First-principles data

compound, case, functional, Si-Sb Wiberg bond order (bond to the leaving group), intrinsic atomic orbital charge on the central Si [e], intrinsic atomic orbital charge on the leaving Sb [e], Si-F Wiberg bond order (forming bond)
first transition state in the aqueous cleavage of the Si-Sb bond of SiH2(OH)-SbH2 (a cluster model of antimony-doped silicon) by HF, "3 further explicit waters, etchant at 1 mol/L, associative path; at this point: Si-F forms and 2 H transfers", ωB97M-V/SMD//B3LYP-D4, 0.93, 0.91, 0.08, 0.32